Calculated properties

crystal & case & functional & remark & result \\
\hline
amorphous SiO2 with 4.1 OH/nm² & reaction OH* + PhCOOH → C7H5O2* + H2O (PhCOOH = benzoic acid), 10 Pa gas pressure, 1.45 nm² cell & transition-state theory on rev-vdW-DF2//r2SCAN+rVV10 & not checked against measurements; one patch of a glass that a learned potential made; the slab has a lower form; with estimated vibrations & Arrhenius activation energy of desorption of the gaseous product (250 °C) 0.54 eV; log10 of the rate constant of desorption of the gaseous product in s⁻¹ (250 °C) 10.1 \\
amorphous HfO2 with 6.7 OH/nm² & reaction O-H* + HfCp2Me2 → O-Hf(C5H5)2Me* + CH4 (HfCp2Me2 = bis(cyclopentadienyl)dimethylhafnium) at a full inhibitor layer of butanethiol (bound by BuSH + OH* → C4H9S* + H2O; 3.3 per nm²), less one molecule per cell,, 10 Pa gas pressure, 1.19 nm² cell & transition-state theory on ωB97M-V//r2SCAN+rVV10 & not checked against measurements; one patch of a glass that a learned potential made; with estimated vibrations & Arrhenius activation energy of desorption of the gaseous product (250 °C) 0.07 eV; log10 of the rate constant of desorption of the gaseous product in s⁻¹ (250 °C) 12.3 \\
non-crystalline Si3N4 with 4.3 surface NH2 and 4.3 surface NH per square nanometer & reaction C2F3O2* + H2O → CF3COOH + OH* at a full inhibitor layer of CF3COOH (bound by CF3COOH + NH2* → C2O2F3* + NH3; 3.4 per nm²), 10 Pa gas pressure, 1.16 nm² cell & transition-state theory on r2SCAN+rVV10 & this method missed its lab check on layers' densities and losses; its edge-sharing tetrahedra may be unusually reactive; one patch of a glass that a learned potential made; the slab has a lower form & Arrhenius activation energy of desorption of the gaseous product (250 °C) 0.72 eV; log10 of the prefactor of desorption of the gaseous product in s⁻¹ (250 °C) 16.9; log10 of the rate constant of desorption of the gaseous product in s⁻¹ (250 °C) 9.9 \\